Crystal	Space group	Case	Theory	Result
Ag2Y intermetallic	Fd-3m	at the lattice parameters of Li2Y	r2SCAN	Poisson's ratio (Voigt–Reuss–Hill average) 0.358; longitudinal wave velocity of the polycrystalline aggregate 2.875 km s⁻¹; polycrystalline transverse sound velocity 1.353 km s⁻¹; Debye temperature (elastic) 156.4 K
Ti3IrSi4 (titanium iridium silicide)	Pm	uniaxial [100] strain of -2.25%	r2SCAN	density of electronic states g(E) within roughly 0.2 eV on either side of the Fermi level 0.556 states/eV per atom; total energy per atom referenced to zero strain 5.416 meV/atom; uniaxial stress (tension positive) -5.269 GPa
TlAlSb2 (thallium aluminum antimonide)	P-4m2	-	PBE	single-crystal elastic constant C44 25.01 GPa; Poisson's ratio (Voigt–Reuss–Hill average) 0.282; longitudinal wave velocity of the polycrystalline aggregate 3.347 km s⁻¹; polycrystalline transverse sound velocity 1.846 km s⁻¹; Debye temperature (elastic) 187.9 K
BaCaNb2O6 (barium calcium niobium oxide)	P4/mmm	-	PBEsol	atomic volume 13.1 A^3/atom